First-principles data

transition-state theory on r2SCAN+rVV10 (no better than guessing on published processes) predicts that the initial uptake of tetrakis(ethylmethylamido)hafnium after the inhibitor acetylacetone (enol) (100 Pa; a full layer wherever it stays) on bare W(110) versus amorphous SiO2 with 4.1 OH per nm² (precursor at 10 Pa) (remark: this method missed its lab check on sticking probabilities; first steps on ideal surfaces, not a film's selectivity; one patch of a glass that a learned potential made; the slab has a lower form; this approach missed its lab check on selectivity; uptake on SiO2 may be too high) has a log10 of the uptake selectivity for W(110) over SiO$_2$ (ratio of rates) at 150 °C of -23.7, a log10 of the uptake selectivity for W(110) over SiO$_2$ (ratio of rates) at 250 °C of -21.4 and a log10 of the uptake selectivity for W(110) over SiO$_2$ (ratio of rates) at 350 °C of -19.7.